Relaxed structures from a DFT study of Rh on Co's site at the basal ⟨a⟩ edge dislocation in Co (P63/mmc)

They can include metastable forms and reference structures, such as a clean host or a free molecule. Learned potentials proposed many of the starting structures, and made any amorphous part.

The defect in the dipole's cell (Co743Rh, net moment 1234.2 μB), relaxed in RPBE with the first 502 atoms held:
744
Lattice="39.1538 0 0 0.0682 24.4975 2.1788 0 0 8.7151" pbc="T T T"
Co 9.427 5.296 0.511
Co 12.111 5.293 0.528
Co 6.728 5.303 0.561
Co 14.832 5.261 0.603
Co 19.924 0.987 0.742
Co 17.309 1.12 0.718
Co 14.694 1.227 0.691
Co 6.795 1.272 0.68
Co 9.428 1.291 0.673
Co 12.07 1.279 0.676
Co 25.227 4.828 0.71
Co 22.678 4.904 0.705
Co 20.113 5.01 0.694
Co 17.511 5.135 0.667
Co 25.126 0.775 0.777
Co 22.529 0.862 0.76
Co 5.88 9.446 0.857
Co 10.704 9.447 0.927
Co 8.297 9.457 0.914
Co 13.114 9.45 0.887
Co 8.098 3.301 1.234
Co 10.758 3.294 1.22
Co 16.056 3.208 1.316
Co 13.414 3.287 1.257
Co 24.245 15.09 1.342
Co 23.881 2.838 1.432
Co 21.295 2.939 1.408
Co 18.688 3.068 1.37
Co 24.046 6.899 1.417
Co 21.556 6.989 1.432
Co 24.162 10.996 1.392
Co 21.711 11.099 1.433
Co 21.816 15.221 1.413
Co 19.091 7.109 1.463
Co 16.668 7.256 1.538
Co 19.27 11.233 1.478
Co 16.831 11.371 1.524
Co 19.377 15.364 1.459
Co 2.073 15.455 1.482
Co 4.541 15.55 1.504
Co 16.923 15.485 1.489
Co 7.018 15.61 1.521
Co 9.498 15.634 1.53
Co 11.977 15.621 1.527
Co 14.454 15.571 1.511
Co 7.053 11.51 1.598
Co 9.497 11.519 1.625
Co 11.937 11.513 1.614
Co 14.385 11.471 1.573
Co 7.105 7.394 1.748
Co 14.284 7.38 1.679
Co 9.499 7.357 1.81
Co 11.901 7.366 1.789
Co 29.078 17.145 2.542
Co 26.68 17.123 2.584
Co 31.478 17.118 2.581
Co 8.084 5.301 2.708
Co 10.768 5.293 2.689
Co 13.466 5.29 2.739
Co 26.629 12.991 2.748
Co 24.3 17.139 2.715
Co 33.857 17.119 2.71
Co 16.184 5.202 2.819
Co 24.104 8.946 2.848
Co 24.179 13.047 2.793
Co 21.736 13.16 2.842
Co 21.909 17.282 2.842
Co 36.248 17.255 2.838
Co 23.828 0.813 2.948
Co 21.228 0.921 2.93
Co 18.617 1.054 2.909
Co 5.487 1.244 2.867
Co 16.001 1.18 2.883
Co 8.109 1.286 2.854
Co 10.75 1.288 2.852
Co 13.384 1.26 2.861
Co 23.953 4.862 2.887
Co 21.398 4.954 2.88
Co 18.818 5.07 2.862
Co 21.639 9.041 2.872
Co 19.189 9.169 2.905
Co 19.297 13.301 2.887
Co 16.854 13.429 2.932
Co 19.474 17.422 2.902
Co 38.682 17.392 2.898
Co 2 17.507 2.923
Co 17 17.535 2.927
Co 4.494 17.596 2.936
Co 14.507 17.618 2.94
Co 6.996 17.656 2.944
Co 9.501 17.681 2.947
Co 12.005 17.668 2.946
Co 1.774 21.559 2.94
Co 17.234 21.588 2.938
Co 4.356 21.657 2.92
Co 6.929 21.723 2.91
Co 12.077 21.736 2.91
Co 14.652 21.68 2.919
Co 9.502 21.751 2.907
Co 26.424 0.747 2.964
Co 16.754 9.315 2.956
Co 14.325 9.43 3.032
Co 4.591 13.5 2.958
Co 14.402 13.522 2.971
Co 7.047 13.562 2.987
Co 9.499 13.581 2.998
Co 11.949 13.57 2.994
Co 22.46 21.324 3.022
Co 35.703 21.3 3.024
Co 38.328 21.434 2.974
Co 19.834 21.465 2.972
Co 9.501 9.449 3.107
Co 7.091 9.462 3.068
Co 11.908 9.45 3.091
Co 25.101 21.222 3.082
Co 27.752 21.205 3.129
Co 30.413 21.201 3.13
Co 33.064 21.208 3.083
Co 6.774 3.299 3.437
Co 9.428 3.297 3.399
Co 12.088 3.293 3.412
Co 27.871 15.05 3.433
Co 17.375 3.14 3.523
Co 14.736 3.26 3.465
Co 25.459 15.054 3.483
Co 25.169 2.801 3.617
Co 22.59 2.884 3.6
Co 19.995 3.001 3.57
Co 22.799 6.94 3.602
Co 20.319 7.046 3.622
Co 22.936 11.042 3.591
Co 25.389 10.961 3.555
Co 20.49 11.164 3.634
Co 23.031 15.149 3.56
Co 20.598 15.294 3.617
Co 3.142 19.59 3.646
Co 15.861 19.616 3.647
Co 5.689 19.667 3.643
Co 8.231 19.712 3.642
Co 10.772 19.718 3.642
Co 13.314 19.685 3.644
Co 21.213 23.411 3.63
Co 18.601 23.545 3.607
Co 3.012 23.633 3.595
Co 5.606 23.722 3.579
Co 13.402 23.739 3.573
Co 15.998 23.662 3.589
Co 8.2 23.768 3.565
Co 10.802 23.773 3.561
Co 17.873 7.18 3.671
Co 18.051 11.304 3.68
Co 15.61 11.429 3.727
Co 18.152 15.428 3.654
Co 3.305 15.506 3.672
Co 15.69 15.533 3.68
Co 5.779 15.585 3.692
Co 8.258 15.627 3.706
Co 10.738 15.632 3.709
Co 13.216 15.601 3.699
Co 34.491 19.244 3.732
Co 23.664 19.266 3.73
Co 21.01 19.397 3.677
Co 37.147 19.369 3.677
Co 0.583 19.487 3.654
Co 18.421 19.517 3.656
Co 26.449 23.228 3.676
Co 29.087 23.209 3.681
Co 23.829 23.294 3.657
Co 15.473 7.331 3.782
Co 5.828 11.487 3.755
Co 8.277 11.519 3.794
Co 10.717 11.517 3.803
Co 13.16 11.499 3.775
Co 26.388 19.205 3.81
Co 29.078 19.205 3.846
Co 31.767 19.197 3.812
Co 13.095 7.382 3.925
Co 8.299 7.373 3.97
Co 10.701 7.354 3.988
Co 27.876 17.14 4.731
Co 30.28 17.137 4.73
Co 25.489 17.111 4.819
Co 32.668 17.101 4.815
Co 6.728 5.302 4.919
Co 9.427 5.296 4.868
Co 12.111 5.294 4.886
Co 25.404 13.011 4.948
Co 14.694 1.227 5.049
Co 6.795 1.272 5.037
Co 9.428 1.291 5.031
Co 12.07 1.279 5.034
Co 17.511 5.135 5.024
Co 14.831 5.261 4.96
Co 25.342 8.911 5.017
Co 22.87 8.989 5.038
Co 22.956 13.097 4.997
Co 20.517 13.23 5.044
Co 23.109 17.205 4.966
Co 35.048 17.182 4.961
Co 25.126 0.775 5.135
Co 22.529 0.862 5.118
Co 19.924 0.987 5.099
Co 17.309 1.12 5.075
Co 25.227 4.828 5.067
Co 22.678 4.904 5.063
Co 20.113 5.01 5.052
Co 20.412 9.102 5.065
Co 17.97 9.241 5.106
Co 18.077 13.368 5.088
Co 15.628 13.481 5.131
Co 37.459 17.326 5.054
Co 20.697 17.355 5.057
Co 0.76 17.452 5.092
Co 18.241 17.482 5.096
Co 3.245 17.555 5.109
Co 5.744 17.63 5.119
Co 13.257 17.647 5.123
Co 15.755 17.58 5.113
Co 8.248 17.673 5.125
Co 10.753 17.679 5.126
Co 0.477 21.499 5.134
Co 18.531 21.53 5.132
Co 3.067 21.612 5.108
Co 15.941 21.639 5.106
Co 5.642 21.695 5.093
Co 8.215 21.742 5.087
Co 10.789 21.749 5.087
Co 13.364 21.713 5.092
Co 5.88 9.446 5.214
Co 15.539 9.382 5.171
Co 13.114 9.45 5.245
Co 5.819 13.536 5.153
Co 8.274 13.576 5.174
Co 10.724 13.579 5.176
Co 13.175 13.552 5.164
Co 34.384 21.243 5.232
Co 23.78 21.263 5.231
Co 21.144 21.395 5.174
Co 37.018 21.367 5.176
Co 10.704 9.447 5.285
Co 8.297 9.457 5.272
Co 26.425 21.207 5.288
Co 29.083 21.204 5.315
Co 31.741 21.198 5.289
Co 8.099 3.301 5.591
Co 10.759 3.294 5.577
Co 13.414 3.287 5.615
Co 26.667 15.046 5.632
Co 29.075 15.052 5.604
Co 18.688 3.068 5.727
Co 16.056 3.208 5.674
Co 24.162 10.996 5.749
Co 24.245 15.089 5.7
Co 6.902 23.75 5.75
Co 9.5 23.775 5.739
Co 12.103 23.761 5.744
Co 23.881 2.838 5.789
Co 21.295 2.939 5.766
Co 24.046 6.899 5.774
Co 21.556 6.989 5.789
Co 19.091 7.109 5.82
Co 21.711 11.099 5.791
Co 19.27 11.233 5.835
Co 21.816 15.221 5.771
Co 19.377 15.364 5.816
Co 2.073 15.455 5.839
Co 16.923 15.485 5.847
Co 38.447 19.429 5.842
Co 1.865 19.542 5.828
Co 19.71 19.459 5.843
Co 4.416 19.633 5.823
Co 17.138 19.57 5.829
Co 6.96 19.694 5.821
Co 9.501 19.72 5.82
Co 12.043 19.706 5.822
Co 14.587 19.655 5.824
Co 22.522 23.348 5.822
Co 25.137 23.254 5.847
Co 19.906 23.478 5.797
Co 17.298 23.608 5.777
Co 4.309 23.683 5.766
Co 14.7 23.706 5.76
Co 16.668 7.256 5.895
Co 16.831 11.371 5.882
Co 14.385 11.471 5.93
Co 4.541 15.55 5.861
Co 7.018 15.61 5.879
Co 9.498 15.634 5.888
Co 11.977 15.621 5.884
Co 14.454 15.571 5.869
Co 22.325 19.331 5.877
Co 35.831 19.305 5.878
Co 27.766 23.214 5.859
Co 14.284 7.38 6.036
Co 7.053 11.51 5.956
Co 9.497 11.519 5.982
Co 11.937 11.513 5.972
Co 25.026 19.218 5.951
Co 27.737 19.205 6.015
Co 30.42 19.202 6.016
Co 33.129 19.204 5.953
Co 7.105 7.393 6.106
Co 11.901 7.366 6.147
Co 9.498 7.357 6.167
Co 26.68 17.123 6.941
Co 29.078 17.146 6.9
Co 31.477 17.117 6.939
Co 10.768 5.293 7.047
Co 8.084 5.301 7.065
Co 13.467 5.29 7.097
Co 26.629 12.991 7.106
Co 24.3 17.137 7.073
Co 33.857 17.12 7.067
Co 5.487 1.244 7.225
Co 16.001 1.18 7.24
Co 8.109 1.286 7.211
Co 10.75 1.288 7.21
Co 13.385 1.26 7.218
Co 23.953 4.862 7.244
Co 21.398 4.954 7.237
Co 18.818 5.07 7.22
Co 16.184 5.202 7.176
Co 24.104 8.946 7.205
Co 21.639 9.041 7.229
Co 24.179 13.047 7.151
Co 21.736 13.16 7.199
Co 19.297 13.3 7.245
Co 21.909 17.282 7.2
Co 36.248 17.255 7.195
Co 26.424 0.747 7.322
Co 23.828 0.813 7.305
Co 21.228 0.921 7.288
Co 18.617 1.054 7.266
Co 19.189 9.169 7.262
Co 16.754 9.314 7.314
Co 16.854 13.429 7.289
Co 4.591 13.5 7.315
Co 14.402 13.522 7.328
Co 7.047 13.562 7.345
Co 19.474 17.422 7.259
Co 38.682 17.392 7.256
Co 2 17.507 7.28
Co 17.001 17.535 7.285
Co 4.494 17.596 7.293
Co 14.507 17.618 7.297
Co 6.996 17.656 7.302
Co 9.501 17.681 7.305
Co 12.005 17.668 7.304
Co 38.328 21.434 7.332
Co 19.834 21.465 7.33
Co 1.774 21.558 7.298
Co 17.234 21.588 7.296
Co 4.356 21.658 7.278
Co 6.929 21.723 7.268
Co 12.077 21.736 7.267
Co 14.652 21.68 7.276
Co 9.502 21.751 7.265
Co 14.325 9.43 7.389
Co 7.091 9.461 7.426
Co 11.908 9.45 7.449
Co 9.499 13.581 7.356
Co 11.949 13.57 7.351
Co 25.101 21.222 7.439
Co 33.064 21.208 7.441
Co 22.461 21.324 7.38
Co 35.703 21.3 7.382
Co 9.501 9.449 7.464
Co 27.753 21.205 7.486
Co 30.413 21.201 7.487
Co 6.773 3.299 7.794
Co 9.428 3.296 7.756
Co 12.088 3.293 7.769
Co 14.736 3.26 7.823
Co 25.459 15.055 7.841
Co 27.871 15.051 7.79
Co 19.995 3.001 7.927
Co 17.375 3.14 7.881
Co 22.936 11.042 7.948
Co 25.389 10.961 7.912
Co 23.031 15.149 7.917
Co 5.605 23.722 7.937
Co 13.402 23.739 7.93
Co 15.998 23.662 7.947
Co 8.2 23.768 7.922
Co 10.802 23.773 7.919
Co 25.169 2.801 7.975
Co 22.59 2.884 7.958
Co 22.799 6.94 7.959
Co 20.319 7.046 7.98
Co 17.873 7.18 8.028
Co 20.49 11.164 7.992
Co 18.051 11.304 8.037
Co 20.598 15.294 7.975
Co 18.152 15.428 8.011
Co 3.305 15.506 8.03
Co 15.69 15.532 8.037
Co 5.779 15.585 8.049
Co 21.01 19.397 8.035
Co 37.147 19.368 8.035
Co 0.583 19.487 8.012
Co 18.421 19.517 8.013
Co 3.142 19.59 8.003
Co 15.861 19.616 8.005
Co 5.689 19.667 8
Co 8.231 19.712 7.999
Co 10.772 19.718 8
Co 13.314 19.685 8.001
Co 26.449 23.228 8.033
Co 29.087 23.209 8.039
Co 23.829 23.294 8.014
Co 21.214 23.411 7.987
Co 18.601 23.545 7.965
Co 3.012 23.633 7.953
Co 15.473 7.33 8.139
Co 15.61 11.429 8.085
Co 5.828 11.487 8.112
Co 13.16 11.5 8.132
Co 8.258 15.627 8.063
Co 10.738 15.632 8.067
Co 13.216 15.601 8.056
Co 34.491 19.245 8.09
Co 23.664 19.265 8.088
Co 8.276 11.519 8.152
Co 10.717 11.517 8.16
Co 26.389 19.205 8.168
Co 29.079 19.205 8.204
Co 31.768 19.196 8.169
Co 8.298 7.372 8.327
Co 10.701 7.354 8.346
Co 13.095 7.382 8.282
Co 27.876 17.14 9.089
Co 30.281 17.137 9.088
Co 25.489 17.112 9.176
Co 32.668 17.101 9.172
Co 25.404 13.012 9.306
Co 23.109 17.205 9.323
Co 35.048 17.182 9.318
Co 25.342 8.911 9.374
Co 22.87 8.989 9.395
Co 20.412 9.102 9.423
Co 22.956 13.097 9.354
Co 20.517 13.23 9.401
Co 18.077 13.368 9.446
Co 37.459 17.326 9.411
Co 20.697 17.355 9.415
Co 0.76 17.452 9.449
Co 5.642 21.695 9.45
Co 8.215 21.742 9.444
Co 10.789 21.749 9.444
Co 13.364 21.713 9.449
Co 17.97 9.241 9.464
Co 15.539 9.382 9.529
Co 5.819 13.536 9.511
Co 15.628 13.481 9.489
Co 8.274 13.576 9.531
Co 10.724 13.579 9.534
Co 13.175 13.551 9.521
Co 18.241 17.482 9.453
Co 3.245 17.555 9.466
Co 5.744 17.63 9.477
Co 13.257 17.647 9.48
Co 15.755 17.58 9.471
Co 8.248 17.673 9.482
Co 10.753 17.679 9.484
Co 21.144 21.395 9.532
Co 37.018 21.367 9.533
Co 0.477 21.499 9.492
Co 18.531 21.53 9.49
Co 3.066 21.612 9.465
Co 15.941 21.639 9.463
Co 26.425 21.207 9.645
Co 31.741 21.198 9.647
Co 34.384 21.243 9.589
Co 23.78 21.263 9.588
Co 29.083 21.204 9.672
Co 26.667 15.047 9.99
Co 29.075 15.052 9.961
Co 17.298 23.608 10.134
Co 4.309 23.683 10.124
Co 6.902 23.75 10.108
Co 14.7 23.706 10.117
Co 9.5 23.776 10.097
Co 12.103 23.761 10.102
Co 22.325 19.33 10.234
Co 35.831 19.305 10.236
Co 38.447 19.429 10.2
Co 1.865 19.542 10.185
Co 19.71 19.459 10.2
Co 4.416 19.632 10.18
Co 17.138 19.57 10.187
Co 6.96 19.694 10.178
Co 9.501 19.72 10.178
Co 12.043 19.706 10.179
Co 14.587 19.655 10.181
Co 27.766 23.214 10.216
Co 22.522 23.348 10.18
Co 25.137 23.254 10.204
Co 19.906 23.478 10.154
Co 25.026 19.219 10.308
Co 33.129 19.204 10.31
Co 27.738 19.205 10.373
Co 30.42 19.201 10.373
Co 4.015 5.225 0.642
Co 38.117 0.952 0.748
Co 1.57 1.084 0.726
Co 4.182 1.201 0.7
Co 27.766 4.785 0.712
Co 30.306 4.78 0.713
Co 32.847 4.818 0.715
Co 35.397 4.855 0.739
Co 37.956 4.985 0.707
Co 1.382 5.1 0.686
Co 27.723 0.73 0.791
Co 30.325 0.725 0.793
Co 32.921 0.757 0.781
Co 35.516 0.838 0.766
Co 2.818 3.166 1.346
Co 5.454 3.277 1.288
Co 29.029 2.747 1.448
Co 26.455 2.773 1.444
Co 31.601 2.764 1.447
Co 34.171 2.815 1.442
Co 36.762 2.907 1.424
Co 0.2 3.031 1.392
Co 26.543 6.84 1.41
Co 29.043 6.818 1.408
Co 31.542 6.833 1.411
Co 39.047 7.077 1.448
Co 26.614 10.938 1.365
Co 29.064 10.919 1.356
Co 31.514 10.93 1.363
Co 33.967 10.988 1.392
Co 36.43 11.081 1.429
Co 36.335 15.196 1.408
Co 34.038 6.884 1.458
Co 36.573 6.968 1.466
Co 2.333 7.209 1.495
Co 38.875 11.2 1.465
Co 2.161 11.333 1.507
Co 38.774 15.334 1.452
Co 4.73 7.352 1.606
Co 4.603 11.449 1.552
Co 29.07 12.982 2.728
Co 31.511 12.985 2.746
Co 2.69 5.163 2.847
Co 5.367 5.279 2.782
Co 26.578 8.887 2.83
Co 29.055 8.866 2.823
Co 31.535 8.882 2.829
Co 33.962 13.035 2.793
Co 36.408 13.139 2.839
Co 36.815 0.892 2.937
Co 0.266 1.019 2.915
Co 2.876 1.147 2.892
Co 26.496 4.802 2.889
Co 29.036 4.778 2.891
Co 31.576 4.794 2.891
Co 34.12 4.844 2.901
Co 36.676 4.929 2.897
Co 0.089 5.04 2.876
Co 34.014 8.937 2.856
Co 36.491 9.024 2.876
Co 38.949 9.137 2.893
Co 2.237 9.271 2.932
Co 38.849 13.269 2.879
Co 2.139 13.397 2.918
Co 29.024 0.723 2.973
Co 31.624 0.737 2.966
Co 34.219 0.792 2.954
Co 4.667 9.403 2.997
Co 30.277 15.048 3.431
Co 1.506 3.098 3.55
Co 4.135 3.23 3.496
Co 27.84 10.924 3.537
Co 30.288 10.921 3.536
Co 32.69 15.044 3.48
Co 30.315 2.75 3.626
Co 27.742 2.755 3.625
Co 32.887 2.784 3.622
Co 35.465 2.86 3.61
Co 38.055 2.966 3.587
Co 27.792 6.824 3.587
Co 30.293 6.821 3.586
Co 25.293 6.865 3.591
Co 32.791 6.855 3.594
Co 35.308 6.923 3.606
Co 37.813 7.021 3.615
Co 1.118 7.141 3.644
Co 32.741 10.954 3.553
Co 35.2 11.026 3.585
Co 37.653 11.139 3.625
Co 35.12 15.129 3.555
Co 37.553 15.266 3.611
Co 0.845 15.397 3.647
Co 36.956 23.381 3.635
Co 0.412 23.51 3.613
Co 3.537 7.281 3.72
Co 0.941 11.267 3.664
Co 3.381 11.396 3.708
Co 31.724 23.217 3.678
Co 34.343 23.273 3.661
Co 5.919 7.396 3.86
Co 27.849 12.983 4.912
Co 30.289 12.981 4.911
Co 32.734 13.004 4.946
Co 1.385 5.099 5.043
Co 4.015 5.225 4.999
Co 27.816 8.872 5.003
Co 30.293 8.87 5.003
Co 32.77 8.906 5.015
Co 35.254 8.972 5.038
Co 35.186 13.081 4.994
Co 37.629 13.204 5.037
Co 27.723 0.73 5.149
Co 30.324 0.725 5.149
Co 32.92 0.757 5.138
Co 35.516 0.835 5.123
Co 38.119 0.952 5.105
Co 1.571 1.084 5.082
Co 4.182 1.201 5.058
Co 27.766 4.784 5.069
Co 30.304 4.779 5.07
Co 32.842 4.812 5.069
Co 35.397 4.886 5.073
Co 37.962 4.98 5.061
Co 37.726 9.08 5.057
Co 1.02 9.203 5.089
Co 3.453 9.341 5.139
Co 0.917 13.334 5.077
Co 3.364 13.453 5.117
Co 5.453 3.277 5.646
Co 31.482 15.041 5.63
Co 0.2 3.029 5.75
Co 2.818 3.166 5.704
Co 34.03 6.885 5.745
Co 26.614 10.938 5.722
Co 29.063 10.92 5.714
Co 31.514 10.934 5.721
Co 33.971 10.989 5.742
Co 33.904 15.074 5.695
Co 29.028 2.746 5.805
Co 26.455 2.772 5.801
Co 31.602 2.761 5.804
Co 34.176 2.813 5.791
Co 36.758 2.906 5.774
Co 26.543 6.84 5.767
Co 29.041 6.818 5.764
Co 31.539 6.833 5.766
Co 36.584 6.97 5.754
Co 39.05 7.077 5.804
Co 36.427 11.082 5.78
Co 38.874 11.203 5.823
Co 36.335 15.196 5.765
Co 38.774 15.333 5.81
Co 33.035 23.238 5.849
Co 35.649 23.321 5.827
Co 38.262 23.445 5.802
Co 1.714 23.573 5.783
Co 2.334 7.209 5.852
Co 2.161 11.334 5.864
Co 4.603 11.449 5.91
Co 30.408 23.208 5.859
Co 4.73 7.352 5.963
Co 5.366 5.28 7.14
Co 29.069 12.982 7.086
Co 31.51 12.987 7.103
Co 33.961 13.034 7.148
Co 2.877 1.146 7.249
Co 26.496 4.801 7.247
Co 29.033 4.777 7.248
Co 31.569 4.789 7.249
Co 34.097 4.812 7.239
Co 36.698 4.903 7.236
Co 0.095 5.037 7.233
Co 2.691 5.162 7.205
Co 26.578 8.887 7.188
Co 29.053 8.866 7.18
Co 31.528 8.885 7.187
Co 33.997 8.964 7.194
Co 36.505 9.052 7.218
Co 36.409 13.138 7.195
Co 38.849 13.27 7.236
Co 29.024 0.722 7.33
Co 31.622 0.734 7.323
Co 34.217 0.793 7.309
Co 36.816 0.892 7.292
Co 0.268 1.016 7.272
Co 38.955 9.14 7.251
Co 2.24 9.271 7.29
Co 2.139 13.397 7.276
Co 4.668 9.404 7.354
Co 30.277 15.048 7.789
Co 32.69 15.044 7.838
Co 38.058 2.963 7.947
Co 1.508 3.096 7.908
Co 4.135 3.23 7.854
Co 27.789 6.824 7.944
Co 30.283 6.821 7.945
Co 25.292 6.865 7.949
Co 32.758 6.853 7.944
Co 27.839 10.925 7.895
Co 30.286 10.923 7.894
Co 32.738 10.957 7.912
Co 35.199 11.032 7.944
Co 35.119 15.127 7.912
Co 30.314 2.748 7.984
Co 27.741 2.754 7.983
Co 32.883 2.78 7.983
Co 35.466 2.856 7.968
Rh 35.307 6.919 7.96
Co 37.846 7.02 7.968
Co 1.128 7.14 8.002
Co 37.655 11.141 7.984
Co 0.943 11.268 8.022
Co 37.553 15.266 7.969
Co 0.845 15.397 8.005
Co 31.725 23.217 8.035
Co 34.343 23.273 8.018
Co 36.956 23.381 7.993
Co 0.412 23.51 7.971
Co 3.541 7.281 8.078
Co 3.381 11.397 8.066
Co 5.919 7.397 8.218
Co 27.85 12.984 9.27
Co 30.29 12.98 9.269
Co 32.735 13.005 9.304
Co 27.817 8.872 9.361
Co 30.295 8.869 9.361
Co 32.776 8.9 9.375
Co 35.254 9.005 9.418
Co 37.722 9.073 9.417
Co 1.018 9.202 9.447
Co 35.186 13.079 9.352
Co 37.628 13.204 9.396
Co 0.916 13.334 9.435
Co 3.453 9.341 9.497
Co 3.364 13.453 9.475
Co 31.482 15.041 9.988
Co 33.904 15.073 10.053
Co 1.714 23.573 10.14
Co 30.407 23.208 10.217
Co 33.035 23.238 10.208
Co 35.649 23.324 10.185
Co 38.262 23.445 10.16
